Within CHGNet 0.3.0 (machine-learned potential), CaYB2S6 (No. 148) (under an applied pressure of 1 GPa) is found to have an average volume per atom of 22 Å3/atom.
Within WC, Cs6AgAuS2 (No. 187) is found to have a theoretical smallest valence-to-conduction band gap at the same k-point of 1.862 eV.